Within transition-state theory on r²SCAN+rVV10, the reaction CoCp(CO)2 → Co(C5H5)(CO)* + CO (CoCp(CO)2 = dicarbonyl(cyclopentadienyl)cobalt) on methylated amorphous SiO2 (a model of SiOCH), with 2.8 Si-CH3 and 1.4 OH per nm² (1.45 nm² cell, gas at 10 Pa) (remark: this method missed its lab check on sticking probabilities; one patch of a glass that a learned potential made; the slab may have a lower form; with estimated vibrations) is found to have a log10 of the prefactor of the reaction from the adsorbed state in s⁻¹ (250 °C) of 12.9 and a log10 of the rate constant of the reaction from the adsorbed state in s⁻¹ (250 °C) of -5.3.

The reaction CoCp(CO)2 → Co(C5H5)(CO)* + CO* (CoCp(CO)2 = dicarbonyl(cyclopentadienyl)cobalt) at a full inhibitor layer of butanethiol (bound by BuSH → C4H9S* + ½ H2; 5.7 per nm²), less one molecule per cell, on Ru (0001), bare (in-plane cell area 1.57 nm², pressure of the gas 10 Pa) was studied in transition-state theory on r²SCAN+rVV10 (remark: not checked against measurements; from a constrained structure, not a true saddle; the inhibitors move aside, over an unknown barrier; the top may be a constrained point on the way into the layer; with estimated vibrations), where its log10 of the prefactor of the reaction from the adsorbed state in s⁻¹ (250 °C) equals 12.1 and its log10 of the rate constant of the reaction from the adsorbed state in s⁻¹ (250 °C) equals -1.4.